Computed values

CsYLuF7 (space group Amm2, #38), in the unit cell of CsLuScF7 by GGA-PBEsol -> computed smallest direct gap 6.350 eV
magnesium pyrovanadate (space group C2/m, #12) by M08-SO -> computed smallest direct gap 7.416 eV
AgAuN4Te2 (space group P-1, #2), [010] axis strained by +1.5%, remaining dimensions unchanged by HLE17 (remark: doubtful: a control may not isolate what it is meant to, or may not be quite as described) -> computed smallest direct gap 0.772 eV
Ga3BP4 (space group R3m, #160) by mTASK -> computed smallest direct gap 1.519 eV
GeSi5C6 (space group P31m, #157) by evGW0@r2SCAN -> computed smallest direct gap 3.166 eV
Li2NaTaS4 (space group P-42m, #111), +4.5% isotropic strain within the (001) plane by GW (G₀W₀@HSE06) -> computed smallest direct gap 6.185 eV
MgCd2PbSSe3 (space group Pm, #6) by B3PW91 -> computed smallest direct gap 2.571 eV
Al2BP3 (space group P3m1), +2% uniaxial strain along [0001] by HSE06 -> computed smallest direct gap 2.173 eV
Ta2MoO8 (space group Cmm2, #35), in the unit cell of V2MoO8 by HSE06 -> computed smallest direct gap 3.138 eV
ordered Mg0.25Cd0.5Hg0.25Se0.25Te0.75 (space group Cm, #8) by HISS+SOC -> computed smallest direct gap 1.307 eV
CsHgInBr6 (space group P312, #149) by HSE06 -> computed smallest direct gap 3.382 eV
ordered Sn0.4Ge0.6Se0.2Te0.8 (space group R3m, #160) by optB86b-vdW -> computed smallest direct gap 0.609 eV